Simulation summary

According to r²SCAN, tetragonal Ca4 F1 Sn2 in I4/mmm, tetragonal has an E_f of -1.43 eV atom⁻¹.